Simulation summary

Compound	Symmetry	Case	Functional	Remark	Nitrogen 1s initial-state core-level shift (CLS) in binding energy with respect to the pristine crystal, for the one atom with the lower value among 2 inequivalent types 2.6 Å from the center of the defect [eV]	Initial-state N 1s core-level shift (CLS, binding-energy scale) from pristine bulk for one atom in the shell 2.6 Å from the defect center, higher in value of the shell's 2 site classes [eV]	Initial-state shift in N 1s core-electron binding energy (ΔCEBE) from its perfect-crystal value, for a single atom 2.8 Å from the defect center [eV]	Nitrogen 1s initial-state core-level shift (CLS) in binding energy with respect to the pristine crystal, for the one atom with the lower value among 2 inequivalent types 3.6 Å from the center of the defect [eV]	Initial-state N 1s core-level shift (CLS, binding-energy scale) from pristine bulk for one atom in the shell 3.6 Å from the defect center, higher in value of the shell's 2 site classes [eV]	Nitrogen 1s initial-state core-level shift (CLS) in binding energy with respect to the pristine crystal, for the one atom with the lower value among 2 inequivalent types 4.0 Å from the center of the defect [eV]
β-Si3N4	P63/m	O on N's site next to Si on N's site, charge -2, on the N site with 3 Si at 1.73 to 1.74 Å	DFT (r2SCAN)	such values missed their lab check	-1.29	-1.20	-1.61	-1.65	-0.84	-1.02